Calculated properties

Crystal & System & Method & Remark & Result \\
\hline
short-circuited Al(001)/KNbO$_3$(001)/Al(001) capacitor with a tetragonal P4mm film & 17 cation planes thick, ending in NbO2, fcc Al strained to fit the film, abrupt single-domain model, planes counted from the interface that the polarization points away from & r2SCAN+rVV10 & not checked against measurements & density of states at the Fermi level in cation plane 13 0.27 per eV per cation; density of states at the Fermi level in cation plane 14 0.0038 per eV per cation; density of states at the Fermi level in cation plane 15 0.23 per eV per cation; density of states at the Fermi level in cation plane 16 0.0075 per eV per cation; density of states at the Fermi level in cation plane 17 0.59 per eV per cation \\
short-circuited SrRuO$_3$/PbTiO$_3$/SrRuO$_3$ (001) capacitor with a tetragonal P4mm film and SrO-terminated electrodes & 17 cation planes thick, ending in TiO2, cubic perovskite SrRuO3 strained to fit the film, abrupt single-domain model, with Zr in place of all the outermost cations at its top interface, polarized away from the top interface, planes counted from the interface that the polarization points away from & r2SCAN+rVV10 & not checked against measurements & density of states at the Fermi level in cation plane 13 0.062 per eV per cation; density of states at the Fermi level in cation plane 14 0.0024 per eV per cation; density of states at the Fermi level in cation plane 15 0.32 per eV per cation; density of states at the Fermi level in cation plane 16 0.0040 per eV per cation; density of states at the Fermi level in cation plane 17 0.23 per eV per cation \\
a shorted capacitor of tetragonal (P4mm) BaTiO3 (001) between RuO2-ended SrRuO3(001) electrodes & 17 cation planes thick, ending in BaO, cubic perovskite SrRuO3 strained to fit the film, abrupt single-domain model, planes counted from the interface that the polarization points away from & r2SCAN+rVV10 & not checked against measurements & density of states at the Fermi level in cation plane 13 2.1e-05 per eV per cation; density of states at the Fermi level in cation plane 14 0.0031 per eV per cation; density of states at the Fermi level in cation plane 15 0.00087 per eV per cation; density of states at the Fermi level in cation plane 16 0.050 per eV per cation; density of states at the Fermi level in cation plane 17 0.025 per eV per cation \\
BaTiO$_3$(001) thin-film capacitor (polar tetragonal P4mm phase) with VN(001) electrodes at zero bias (short circuit) & 17 cation planes thick, ending in TiO2, rock-salt VN strained to fit the film, abrupt single-domain model, planes counted from the interface that the polarization points away from & r2SCAN+rVV10 & not checked against measurements & density of states at the Fermi level in cation plane 13 0.27 per eV per cation; density of states at the Fermi level in cation plane 14 0.0036 per eV per cation; density of states at the Fermi level in cation plane 15 0.28 per eV per cation; density of states at the Fermi level in cation plane 16 0.0033 per eV per cation; density of states at the Fermi level in cation plane 17 0.22 per eV per cation \\
short-circuited Cr(001)/BaTiO$_3$(001)/Cr(001) capacitor with a tetragonal P4mm film & 17 cation planes thick, ending in TiO2, bcc Cr strained to fit the film, abrupt single-domain model, planes counted from the interface that the polarization points away from & r2SCAN+rVV10 & not checked against measurements & density of states at the Fermi level in cation plane 13 0.015 per eV per cation; density of states at the Fermi level in cation plane 14 0.00076 per eV per cation; density of states at the Fermi level in cation plane 15 0.083 per eV per cation; density of states at the Fermi level in cation plane 16 0.0090 per eV per cation; density of states at the Fermi level in cation plane 17 0.48 per eV per cation \\
short-circuited Pt(001)/PbTiO$_3$(001)/Pt(001) capacitor with a tetragonal P4mm film & 17 cation planes thick, ending in PbO, fcc Pt strained to fit the film, abrupt single-domain model, with Sr in place of all the outermost cations at its top interface, polarized toward the top interface, planes counted from the interface that the polarization points away from & r2SCAN+rVV10 & not checked against measurements & density of states at the Fermi level in cation plane 13 0.00030 per eV per cation; density of states at the Fermi level in cation plane 14 0.042 per eV per cation; density of states at the Fermi level in cation plane 15 0.00057 per eV per cation; density of states at the Fermi level in cation plane 16 0.034 per eV per cation; density of states at the Fermi level in cation plane 17 0.035 per eV per cation \\
tetragonal P4mm KNbO$_3$(001) slab between two Co-terminated CoAl(001) contacts held at the same potential & 17 cation layers, KO-terminated, CsCl-type CoAl strained to match the film, abrupt interfaces, single domain, layers numbered from the interface the polarization points away from & r2SCAN+rVV10 & not checked against measurements & density of states at the Fermi level in cation plane 13 2.8e-05 per eV per cation; density of states at the Fermi level in cation plane 14 0.0036 per eV per cation; density of states at the Fermi level in cation plane 15 0.00095 per eV per cation; density of states at the Fermi level in cation plane 16 0.067 per eV per cation; density of states at the Fermi level in cation plane 17 0.044 per eV per cation \\
a shorted capacitor of tetragonal (P4mm) PbTiO3 (001) between Rh-ended RhAl(001) electrodes & 17 cation planes thick, ending in PbO, CsCl-type RhAl strained to fit the film, abrupt single-domain model, planes counted from the interface that the polarization points away from & r2SCAN+rVV10 & not checked against measurements; the electrode is strained by up to 7.8% & density of states at the Fermi level in cation plane 13 0.00024 per eV per cation; density of states at the Fermi level in cation plane 14 0.0012 per eV per cation; density of states at the Fermi level in cation plane 15 0.0038 per eV per cation; density of states at the Fermi level in cation plane 16 0.033 per eV per cation; density of states at the Fermi level in cation plane 17 0.11 per eV per cation \\
tetragonal P4mm KNbO$_3$(001) slab between two Rh-terminated RhAl(001) contacts held at the same potential & 17 cation layers, NbO$_2$-terminated, CsCl-type RhAl strained to match the film, abrupt interfaces, single domain, layers numbered from the interface the polarization points away from & r2SCAN+rVV10 & not checked against measurements; the electrode is strained by up to 5.6% & density of states at the Fermi level in cation plane 13 0.33 per eV per cation; density of states at the Fermi level in cation plane 14 0.0051 per eV per cation; density of states at the Fermi level in cation plane 15 0.40 per eV per cation; density of states at the Fermi level in cation plane 16 0.0064 per eV per cation; density of states at the Fermi level in cation plane 17 0.27 per eV per cation \\
tetragonal P4mm BaTiO$_3$(001) slab between two Ni-terminated NiAl(001) contacts held at the same potential & 16 cation planes thick, ending in TiO2 below and BaO above, CsCl-type NiAl strained to fit the film, abrupt single-domain model, polarized toward the top interface, reached by spontaneous reversal from the opposite polarity, planes counted from the interface that the polarization points away from & r2SCAN+rVV10 & not checked against measurements & density of states at the Fermi level in cation plane 13 0.00089 per eV per cation; density of states at the Fermi level in cation plane 14 0.00026 per eV per cation; density of states at the Fermi level in cation plane 15 0.013 per eV per cation; density of states at the Fermi level in cation plane 16 0.025 per eV per cation \\
a shorted capacitor of tetragonal (P4mm) BaTiO3 (001) between Pt(001) electrodes & 17 cation planes thick, ending in TiO2, at -3% biaxial strain, fcc Pt strained to fit the film, abrupt single-domain model, planes counted from the interface that the polarization points away from & r2SCAN+rVV10 & not checked against measurements & density of states at the Fermi level in cation plane 13 0.00097 per eV per cation; density of states at the Fermi level in cation plane 14 0.00016 per eV per cation; density of states at the Fermi level in cation plane 15 0.021 per eV per cation; density of states at the Fermi level in cation plane 16 0.017 per eV per cation; density of states at the Fermi level in cation plane 17 0.17 per eV per cation \\
tetragonal P4mm BaTiO$_3$(001) slab between two Ru-terminated RuAl(001) contacts held at the same potential & 17 cation layers, TiO$_2$-terminated, CsCl-type RuAl strained to match the film, abrupt interfaces, single domain, layers numbered from the interface the polarization points away from & r2SCAN+rVV10 & not checked against measurements; the electrode is strained by up to 5.9% & density of states at the Fermi level in cation plane 13 0.0038 per eV per cation; density of states at the Fermi level in cation plane 14 0.00026 per eV per cation; density of states at the Fermi level in cation plane 15 0.026 per eV per cation; density of states at the Fermi level in cation plane 16 0.011 per eV per cation; density of states at the Fermi level in cation plane 17 0.17 per eV per cation \\
short-circuited SrMoO$_3$/PbZr$_{0.5}$Ti$_{0.5}$O$_3$/SrMoO$_3$ (001) capacitor with a tetragonal P4mm film and SrO-terminated electrodes & 17 cation planes thick, ending in (Zr,Ti)O2, ordered alloy, cubic perovskite SrMoO3 strained to fit the film, abrupt single-domain model, planes counted from the interface that the polarization points away from & r2SCAN+rVV10 & not checked against measurements & density of states at the Fermi level in cation plane 13 0.11 per eV per cation; density of states at the Fermi level in cation plane 14 0.016 per eV per cation; density of states at the Fermi level in cation plane 15 0.49 per eV per cation; density of states at the Fermi level in cation plane 16 0.019 per eV per cation; density of states at the Fermi level in cation plane 17 0.45 per eV per cation \\
short-circuited Cu(001)/PbZr$_{0.5}$Ti$_{0.5}$O$_3$(001)/Cu(001) capacitor with a tetragonal P4mm film & 17 cation planes thick, ending in PbO, ordered alloy, fcc Cu strained to fit the film, single domain, planes counted from the interface that the polarization points away from & r2SCAN+rVV10 & not checked against measurements; an interface reacted & density of states at the Fermi level in cation plane 13 0.00012 per eV per cation; density of states at the Fermi level in cation plane 14 0.00073 per eV per cation; density of states at the Fermi level in cation plane 15 0.0043 per eV per cation; density of states at the Fermi level in cation plane 16 0.020 per eV per cation; density of states at the Fermi level in cation plane 17 0.17 per eV per cation \\
a shorted capacitor of tetragonal (P4mm) BaTiO3 (001) between Ir(001) electrodes & 17 cation planes thick, ending in TiO2, fcc Ir strained to fit the film, abrupt single-domain model, planes counted from the interface that the polarization points away from & r2SCAN+rVV10 & not checked against measurements & density of states at the Fermi level in cation plane 13 0.17 per eV per cation; density of states at the Fermi level in cation plane 14 0.0028 per eV per cation; density of states at the Fermi level in cation plane 15 0.28 per eV per cation; density of states at the Fermi level in cation plane 16 0.0080 per eV per cation; density of states at the Fermi level in cation plane 17 0.14 per eV per cation \\
tetragonal P4mm BaTiO$_3$(001) slab between two Rh-terminated RhAl(001) contacts held at the same potential & 17 cation layers, TiO$_2$-terminated, CsCl-type RhAl strained to match the film, abrupt interfaces, single domain, layers numbered from the interface the polarization points away from & r2SCAN+rVV10 & not checked against measurements; the electrode is strained by up to 5.7% & density of states at the Fermi level in cation plane 13 0.15 per eV per cation; density of states at the Fermi level in cation plane 14 0.0027 per eV per cation; density of states at the Fermi level in cation plane 15 0.24 per eV per cation; density of states at the Fermi level in cation plane 16 0.0075 per eV per cation; density of states at the Fermi level in cation plane 17 0.36 per eV per cation \\
short-circuited SrRuO$_3$/PbZr$_{0.5}$Ti$_{0.5}$O$_3$/SrRuO$_3$ (001) capacitor with a tetragonal P4mm film and RuO$_2$-terminated electrodes & 17 cation planes thick, ending in PbO, ordered alloy, cubic perovskite SrRuO3 strained to fit the film, abrupt single-domain model, planes counted from the interface that the polarization points away from & r2SCAN+rVV10 & not checked against measurements & density of states at the Fermi level in cation plane 13 3.4e-05 per eV per cation; density of states at the Fermi level in cation plane 14 0.00063 per eV per cation; density of states at the Fermi level in cation plane 15 0.0027 per eV per cation; density of states at the Fermi level in cation plane 16 0.027 per eV per cation; density of states at the Fermi level in cation plane 17 0.11 per eV per cation \\
short-circuited SrNbO$_3$/PbZr$_{0.5}$Ti$_{0.5}$O$_3$/SrNbO$_3$ (001) capacitor with a tetragonal P4mm film and SrO-terminated electrodes & 17 cation planes thick, ending in (Zr,Ti)O2, ordered alloy, cubic perovskite SrNbO3 strained to fit the film, abrupt single-domain model, planes counted from the interface that the polarization points away from & r2SCAN+rVV10 & not checked against measurements & density of states at the Fermi level in cation plane 13 0.52 per eV per cation; density of states at the Fermi level in cation plane 14 0.11 per eV per cation; density of states at the Fermi level in cation plane 15 0.82 per eV per cation; density of states at the Fermi level in cation plane 16 0.25 per eV per cation; density of states at the Fermi level in cation plane 17 1.1 per eV per cation \\
PbTiO$_3$(001) thin-film capacitor (polar tetragonal P4mm phase) with VN(001) electrodes at zero bias (short circuit) & 17 cation planes thick, ending in TiO2, rock-salt VN strained to fit the film, abrupt single-domain model, planes counted from the interface that the polarization points away from & r2SCAN+rVV10 & not checked against measurements; the electrode is strained by up to 5.3% & density of states at the Fermi level in cation plane 13 0.47 per eV per cation; density of states at the Fermi level in cation plane 14 0.0058 per eV per cation; density of states at the Fermi level in cation plane 15 0.60 per eV per cation; density of states at the Fermi level in cation plane 16 0.0049 per eV per cation; density of states at the Fermi level in cation plane 17 0.072 per eV per cation \\
tetragonal P4mm PbTiO$_3$(001) slab between two Ir-terminated IrAl(001) contacts held at the same potential & 17 cation layers, PbO-terminated, CsCl-type IrAl strained to match the film, abrupt interfaces, single domain, layers numbered from the interface the polarization points away from & r2SCAN+rVV10 & not checked against measurements; the electrode is strained by up to 8.3% & density of states at the Fermi level in cation plane 13 3.5e-05 per eV per cation; density of states at the Fermi level in cation plane 14 0.00084 per eV per cation; density of states at the Fermi level in cation plane 15 0.0013 per eV per cation; density of states at the Fermi level in cation plane 16 0.024 per eV per cation; density of states at the Fermi level in cation plane 17 0.054 per eV per cation \\
short-circuited Pt(001)/PbZr$_{0.5}$Ti$_{0.5}$O$_3$(001)/Pt(001) capacitor with a tetragonal P4mm film & 17 cation planes thick, ending in PbO, ordered alloy, fcc Pt strained to fit the film, abrupt single-domain model, planes counted from the interface that the polarization points away from & r2SCAN+rVV10 & not checked against measurements & density of states at the Fermi level in cation plane 13 5.6e-05 per eV per cation; density of states at the Fermi level in cation plane 14 0.00049 per eV per cation; density of states at the Fermi level in cation plane 15 0.0019 per eV per cation; density of states at the Fermi level in cation plane 16 0.012 per eV per cation; density of states at the Fermi level in cation plane 17 0.072 per eV per cation \\
KNbO$_3$(001) thin-film capacitor (polar tetragonal P4mm phase) with TiC(001) electrodes at zero bias (short circuit) & 16 cation planes thick, ending in NbO2 below and KO above, rock-salt TiC strained to fit the film, abrupt single-domain model, polarized toward the top interface, planes counted from the interface that the polarization points away from & r2SCAN+rVV10 & not checked against measurements; the electrode is strained by up to 8.1% & density of states at the Fermi level in cation plane 13 0.45 per eV per cation; density of states at the Fermi level in cation plane 14 0.0078 per eV per cation; density of states at the Fermi level in cation plane 15 0.60 per eV per cation; density of states at the Fermi level in cation plane 16 0.0088 per eV per cation \\
tetragonal P4mm KNbO$_3$(001) slab between two Ru-terminated RuAl(001) contacts held at the same potential & 17 cation layers, KO-terminated, CsCl-type RuAl strained to match the film, abrupt interfaces, single domain, layers numbered from the interface the polarization points away from & r2SCAN+rVV10 & not checked against measurements; the electrode is strained by up to 5.8% & density of states at the Fermi level in cation plane 13 0.00089 per eV per cation; density of states at the Fermi level in cation plane 14 0.082 per eV per cation; density of states at the Fermi level in cation plane 15 0.0029 per eV per cation; density of states at the Fermi level in cation plane 16 0.32 per eV per cation; density of states at the Fermi level in cation plane 17 0.032 per eV per cation \\
short-circuited SrNbO$_3$/KNbO$_3$/SrNbO$_3$ (001) capacitor with a tetragonal P4mm film and SrO-terminated electrodes & 17 cation planes thick, ending in NbO2, cubic perovskite SrNbO3 strained to fit the film, abrupt single-domain model, planes counted from the interface that the polarization points away from & r2SCAN+rVV10 & not checked against measurements & density of states at the Fermi level in cation plane 13 0.79 per eV per cation; density of states at the Fermi level in cation plane 14 0.0098 per eV per cation; density of states at the Fermi level in cation plane 15 0.72 per eV per cation; density of states at the Fermi level in cation plane 16 0.0076 per eV per cation; density of states at the Fermi level in cation plane 17 0.30 per eV per cation \\